Computed values

monoclinic HfTm2Cs2Te6 (C2/m)
functional: r2SCAN+rVV10
remark: 4f levels left out
E_hull: 7 meV/atom
density ρ: 5.98 g/cc
heat of formation with spin-orbit effects included: -1.434 eV per atom